First-principles data

[r²SCAN] BeTe (#216), under [111] uniaxial tensile stress: volume change at 15% tensile strain = 12.0 %